Simulation summary

Ir5Ga intermetallic [No. 65] by r²SCAN → permittivity at 633 nm (ε1) -9.0, permittivity at 633 nm (ε2) 41
WGa4 intermetallic [No. 229] by HSE06 → theoretical band gap with spin-orbit coupling 0.00 eV